Computed values

Formula	Case	Method	Remark	Result
RuAl(110) (clean surface)	surface Ru atom (bonded to 6 Al and 4 Ru, and to O of the adsorbate; level with the adsorbate-free surface's top heavy atom) beside reacted SiMe3(OMe) (split into C3H9OSi (on Al and Ru) and CH3 (on Al and Ru)), at a coverage of 1.00/nm²	RPBE ΔSCF on r2SCAN+rVV10 geometries	its lab check passed, but had no case like this; its calibration, in a metal, may not carry over; other products may be lower	core-level Ru 3d5/2 binding energy (from the Fermi level, calibrated to one measured line) 278.65 eV
bare Ru(0001)	surface Ru atom (bonded to 9 Ru, and to N of the adsorbate; level with the adsorbate-free surface's top heavy atom; one of 2 alike) beside the adsorbed product of the step SiMe3* → SiMe2* + Me* (earlier: SiMe3(NMe2) dissociates at its bond to NMe2), coverage 0.99 per nm²	PBEsol ΔSCF on r2SCAN+rVV10 geometries	its lab check passed, but had no case like this; the product may have lower forms	core-level Ru 3d5/2 binding energy (from the Fermi level, calibrated to one measured line) 279.82 eV; core-level Ru 3d5/2 binding-energy shift (relative to the substrate's own line) -0.17 eV